Simulation summary

* PrBiOSe₂ (space group P4/nmm), (001) face: the study of adsorption in HSE06+D4 (starting from PBEsol's structures) HSE06-D4 adsorption energy of CO -0.18 eV
* TaSBr (space group Imm2), (001) face: the study of adsorption in HSE06+D4 (starting from r²SCAN's structures) HSE06-D4 adsorption energy of CO -1.26 eV
* CuGa5Te8 (space group P-42m), (001) surface: the study of adsorption in HSE06+D4 (starting from r²SCAN+rVV10's structures) HSE06-D4 adsorption energy of CO -0.64 eV